formula; system; method; remark; ionisation energy [eV]
Pt4Tl2Bi3Cl3; sheet; GGA-PBE; doubtful; 5.04
ordered In0.5Ga0.5Se; atomically thin sheet, +1.2% in-plane biaxial strain; GGA-PBE; doubtful; 5.90
ordered W0.5Mo0.5S2; atomically thin sheet, +1% in-plane biaxial strain; GGA-PBEsol; -; 5.78
ordered Ge0.5Sn0.5Se2; atomically thin sheet; HSE06 hybrid DFT; -; 6.24